Computed values

With RPBE ΔSCF on r2SCAN+rVV10 geometries, we obtain for a surface Co atom (bonded to 7 Si, and to Ge of the adsorbate; 0.4 Å below the adsorbate-free surface's top heavy atom) beside reacted GeCl4 (split into Cl3Ge (on Co and Si) and Cl (on Co and Si)) on adsorbate-free (111) surface of CoSi2 with Si/Co/Si as its top three atomic layers (areal coverage of 0.91 per square nanometer) (remark: its lab check passed, but had no case like this; other products may be lower) a core-level Co 2p3/2 binding-energy shift (relative to the substrate's own line) of 0.13 eV.
Calculations on a surface Co atom (bonded to 9 Co, and to C of the adsorbate; 0.1 Å above the adsorbate-free surface's top heavy atom; one of 3 alike) beside intact adsorbed benzene on uncovered (0001) face of cobalt (areal coverage of 1.19 per square nanometer) with r2SCAN ΔSCF on r2SCAN+rVV10 geometries (remark: its lab check passed, but had no case like this; about the mean of a spin-split line) yield a core-level Co 2p3/2 binding-energy shift (relative to the substrate's own line) of -0.03 eV, an initial-state part of the Co 2p3/2 shift (relative to the substrate's own line) of -0.09 eV and a final-state (screening) part of the Co 2p3/2 shift (relative to the substrate's own line) of 0.06 eV.